Simulation summary

orthorhombic Ga2AuCu6 in Immm; r2SCAN; ε2^inter(0.5 eV): 62; ε2^inter(0.75 eV): 48; ε2^inter(1 eV): 54; ε2^inter(1.25 eV): 39; ε2^inter(1.5 eV): 22; ε2^inter(2 eV): 9.6
trigonal GST-225; r2SCAN+rVV10; ε2^inter(3 eV): 13; ε2^inter(5 eV): 4.3
orthorhombic Mo3Ti2Si3 in Ibam; r2SCAN; ε2^inter(3 eV): 19; ε2^inter(5 eV): 10
ScCu3Ge2 in C2/m; r2SCAN; ε2^inter(3 eV): 14; ε2^inter(5 eV): 8.8
InGa2Sn in Pmmn; r2SCAN; ε2^inter(3 eV): 6.0; ε2^inter(5 eV): 2.3
Ta2NbW in P4/mmm; r2SCAN; ε2^inter(3 eV): 18; ε2^inter(5 eV): 21
orthorhombic CuNi2Ta in Pmmn; r2SCAN; ε2^inter(0.5 eV): 28; ε2^inter(0.75 eV): 28; ε2^inter(1 eV): 25; ε2^inter(1.25 eV): 27; ε2^inter(1.5 eV): 26; ε2^inter(2 eV): 26
cubic CrMn2Ge in F-43m; r2SCAN; ε2^inter(0.5 eV): 6.2; ε2^inter(0.75 eV): 26; ε2^inter(1 eV): 23; ε2^inter(1.25 eV): 26; ε2^inter(1.5 eV): 20; ε2^inter(2 eV): 13
Ti3Ta2B6 in Cmmm; r2SCAN; ε2^inter(0.5 eV): 38; ε2^inter(0.75 eV): 30; ε2^inter(1 eV): 24; ε2^inter(1.25 eV): 22; ε2^inter(1.5 eV): 21; ε2^inter(2 eV): 21
rhombohedral Au6AgBa2Si in R-3m; r2SCAN; ε2^inter(3 eV): 6.4; ε2^inter(5 eV): 4.9
monoclinic CuPdSr2 in P21/m; r2SCAN; ε2^inter(3 eV): 7.0; ε2^inter(5 eV): 2.9
BaLaAg5Al5 in Pmmm; r2SCAN; ε2^inter(0.5 eV): 37; ε2^inter(0.75 eV): 22; ε2^inter(1 eV): 15; ε2^inter(1.25 eV): 18; ε2^inter(1.5 eV): 25; ε2^inter(2 eV): 22
tetragonal BiAu7Ba2 in P-4m2; r2SCAN; ε2^inter(0.5 eV): 46; ε2^inter(0.75 eV): 59; ε2^inter(1 eV): 31; ε2^inter(1.25 eV): 19; ε2^inter(1.5 eV): 19; ε2^inter(2 eV): 13
orthorhombic Rh2LaP in Cmcm; r2SCAN; ε2^inter(3 eV): 15; ε2^inter(5 eV): 7.9
rhombohedral GaRh2NiSc4 in R-3m; r2SCAN; ε2^inter(3 eV): 10; ε2^inter(5 eV): 12
cubic VNbTi2 in F-43m; r2SCAN; ε2^inter(0.5 eV): 58; ε2^inter(0.75 eV): 40; ε2^inter(1 eV): 39; ε2^inter(1.25 eV): 34; ε2^inter(1.5 eV): 22; ε2^inter(2 eV): 17
tetragonal Ga4ZnBa2Ge3 in P-4m2; r2SCAN; ε2^inter(3 eV): 18; ε2^inter(5 eV): 6.4
monoclinic ZrYLa2As4 in P2/m; r2SCAN+rVV10; ε2^inter(0.5 eV): 2.3; ε2^inter(0.75 eV): 1.2; ε2^inter(1 eV): 0.99; ε2^inter(1.25 eV): 5.5; ε2^inter(1.5 eV): 6.7; ε2^inter(2 eV): 11
hexagonal Ga6Rh4Sr in P-6m2; r2SCAN; ε2^inter(3 eV): 9.6; ε2^inter(5 eV): 6.5
monoclinic LaAsSe in P21/m; r2SCAN+rVV10; ε2^inter(3 eV): 9.2; ε2^inter(5 eV): 11
hexagonal Sn2RuHf6 in P-62m; r2SCAN; ε2^inter(0.5 eV): 45; ε2^inter(0.75 eV): 32; ε2^inter(1 eV): 28; ε2^inter(1.25 eV): 24; ε2^inter(1.5 eV): 20; ε2^inter(2 eV): 19
orthorhombic Rh5Zr2Ge in Pbam; r2SCAN; ε2^inter(0.5 eV): 38; ε2^inter(0.75 eV): 23; ε2^inter(1 eV): 27; ε2^inter(1.25 eV): 23; ε2^inter(1.5 eV): 24; ε2^inter(2 eV): 30
rhombohedral TlPd3K2 in R-3m; r2SCAN; ε2^inter(3 eV): 8.2; ε2^inter(5 eV): 3.0
orthorhombic MnNbTi in Imma; r2SCAN; ε2^inter(3 eV): 21; ε2^inter(5 eV): 10
CaRh2GeSi in I4mm; r2SCAN; ε2^inter(3 eV): 11; ε2^inter(5 eV): 5.5
orthorhombic V3C in Pmmn; r2SCAN; ε2^inter(0.5 eV): 53; ε2^inter(0.75 eV): 50; ε2^inter(1 eV): 46; ε2^inter(1.25 eV): 36; ε2^inter(1.5 eV): 33; ε2^inter(2 eV): 29
cubic ZnNi4Zr in F-43m; r2SCAN; ε2^inter(0.5 eV): 124; ε2^inter(0.75 eV): 72; ε2^inter(1 eV): 42; ε2^inter(1.25 eV): 44; ε2^inter(1.5 eV): 38; ε2^inter(2 eV): 18
YScZnAl in F-43m; r2SCAN; ε2^inter(0.5 eV): 31; ε2^inter(0.75 eV): 6.4; ε2^inter(1 eV): 9.6; ε2^inter(1.25 eV): 23; ε2^inter(1.5 eV): 33; ε2^inter(2 eV): 24
monoclinic PtY4PSe2 in P2/m; r2SCAN; ε2^inter(0.5 eV): 46; ε2^inter(0.75 eV): 26; ε2^inter(1 eV): 9.9; ε2^inter(1.25 eV): 5.8; ε2^inter(1.5 eV): 5.1; ε2^inter(2 eV): 3.0
Pa6P2Te3S in C2/m; r2SCAN+rVV10; ε2^inter(0.5 eV): 70; ε2^inter(0.75 eV): 39; ε2^inter(1 eV): 20; ε2^inter(1.25 eV): 16; ε2^inter(1.5 eV): 14; ε2^inter(2 eV): 9.3
monoclinic AlCoLa in C2/m; r2SCAN; ε2^inter(0.5 eV): 51; ε2^inter(0.75 eV): 41; ε2^inter(1 eV): 31; ε2^inter(1.25 eV): 27; ε2^inter(1.5 eV): 22; ε2^inter(2 eV): 19
hexagonal MoV2B6 in P6/mmm; r2SCAN; ε2^inter(3 eV): 12; ε2^inter(5 eV): 8.2